Formula & Space group & System & Method & Number of unpaired electrons per defect of charge +1 & Number of unpaired electrons per defect of charge 0 & Number of unpaired electrons per defect of charge -1 & Number of unpaired electrons per defect of charge -2 & Number of unpaired electrons per defect of charge -3 \\
\hline
monoclinic ordered AgAlSe1.5S0.5 & C2 & Se_Al center & r2SCAN with HSE06 band edges & 0.00 & 1 & 0.00 & 1 & 0.00 \\